Computed values

rev-vdW-DF2//r2SCAN+rVV10 predicts that bis(ethylbenzene)molybdenum adsorbed on clean platinum (111) surface (surface cell area 1.07 nm²) (remark: this method missed its lab check on desorption; a structure isn't fully relaxed; crowded by its periodic images; its electronic state is in doubt; the adsorbed molecule has a nearly broken bond) has an adsorption energy of the intact molecule, negative when bound of -2.86 eV.

r2SCAN+rVV10 gives RuO4 adsorbed on a full inhibitor layer of butanethiol (bound by BuSH → C4H9S* + ½ H2; 6.1 per nm²), less one molecule per cell, on clean copper (111) surface (surface cell area 1.48 nm²) (remark: not checked against measurements) an adsorption energy of the intact molecule, negative when bound of -3.24 eV.